Simulation summary

Q: What does vdW-DF-cx give for the (100) face of monoclinic BiAs (bismuth arsenide) (#12) (3.6 Å thick film)?
A: The E_vac − E_VBM is 4.59 eV.

Q: What does PBE give for the (110) face of tetragonal TaTiC2 (tantalum titanium carbide) (#123) (8.8 Å thick film)?
A: The mean NN distance is 2.134 angstrom, the height difference between the highest and lowest nuclei in the film is 6.717 angstrom and the shortest nearest-neighbor distance is 2.057 angstrom.

Task: estimate the PBE result for monoclinic VReSi4 (vanadium rhenium silicide) (#12).
Answer: N(E) within ~0.2 eV of EF 0.160 states/eV per atom

Q: What does HSE03 give for the (11-20) face of hexagonal BrCl3Mg2 (#187) (8.6 Å thick film)?
A: The E_vac − E_VBM is 7.36 eV.